Crystal & Space group & Case & Method & Remark & Surface energy [J/m²] \\
\hline
As4Se4(011) & #14 & - & r²SCAN+rVV10 & - & 0.2 \\
MgHgTe2 & I-42d & (102) surface & r²SCAN+rVV10 & - & 0.4 \\
BaNiO2 & Cmcm & (110) surface, no spin & r2SCAN & - & 0.8 \\
Hf2Ta2Al3(21-30) & #191 & - & r2SCAN & - & 2.3 \\
Co5Al4Ge(001) & #123 & - & r2SCAN & - & 1.7 \\
Zr2TiC2(001) & #12 & - & r2SCAN & - & 2.0 \\
La4BiTe3(001) & #139 & - & r²SCAN+rVV10 & - & 0.6 \\
NaCl-type InSe(331) & - & - & r2SCAN & - & 0.1 \\
γ-In2Se3 & P61 & (0001) surface & r²SCAN+rVV10 & perhaps lowered by a distortion & 0.4 \\
ThHfN2(0001) & #166 & - & r2SCAN & - & 2.2 \\
Lu6Al2C(001) & #123 & - & r²SCAN+rVV10 & - & 1.3 \\
BaAgTe2(110) & #129 & - & r2SCAN & - & 0.3 \\
Y3GaO & Pnma & (010) surface & r²SCAN+rVV10 & - & 1.2 \\
Lu4InN3(10-13) & #194 & - & r2SCAN & perhaps lowered by a distortion & 1.7 \\
Zr5TiN6(131) & #12 & - & r2SCAN & - & 1.5 \\
Tl3LaO6(111) & #206 & - & r2SCAN & - & 0.6 \\
FeIn3Al8Sb12(101) & #1 & - & r²SCAN+rVV10 & - & 0.7 \\
ordered Hf0.2Zr0.8C(110) & #139 & - & r2SCAN & - & 1.7 \\
In2AlN3(100) & #36 & - & r2SCAN & - & 1.7 \\
Li2Ag6Al(310) & #136 & - & r2SCAN & - & 1.0 \\
Ba2CuO2I(210) & #11 & - & r2SCAN & - & 0.3 \\
Hf3BN2 & P-3m1 & (10-12) surface & r2SCAN & - & 1.6 \\
Be2SnGeP4(121) & #82 & - & r2SCAN & - & 1.1 \\
Ni4GaGe3 & Cm & (010) surface, no spin & r2SCAN & - & 1.4 \\